Q: What does rev-vdW-DF2 give for the band of the O-H stretch of hydrogen-bonded OH bonded to Si (one mode per cell) at the reacting site after the step O-H* + O-SiH3* → (O)2SiH2* + H2 (earlier: SiH3(NiPr2) binds at O-H and loses NiPr2 as HNiPr2) on amorphous SiO2 with 4.1 OH per nm² (1.5 nm² cell) (remark: not checked against measurements; one small patch, and a learned potential made the glass; the product may have lower forms)?
A: The IR intensity per cell with the field normal to the surface is 0.3 km/mol.